DFT results

* Si, Fe_Si center, charge +1, spin 3/2, about Cs symmetry, nucleus: Si with 3 Si at 2.32 to 2.37 Å and 1 Fe at 2.39 Å, 2.39 Å from the atom with the most spin, mean of 2 alike: PBEsol on HSE06 geometries (remark: not fully relaxed; another electronic state than HSE06's; may be spin-contaminated; not a gapped ground state in this method; sensitive to the k-mesh) local spin population from Voronoi analysis 0.004 electrons
* 2H-WS2 (space group P63/mmc) with Nb replacing 3.12% of the W atoms (5.7×10²⁰ cm⁻³), bulk layered material, ordered neutral dopants, lattice constants fixed at pristine r2SCAN+rVV10 values, SOC neglected: HSE06 on r2SCAN+rVV10 geometries (remark: this method missed its lab check) conductivity effective mass of the undoped host with the same number of holes in the rigid-band model 0.715 m_e, ħω_p (unscreened, undoped host in the RBA, equal hole density) 1.05 eV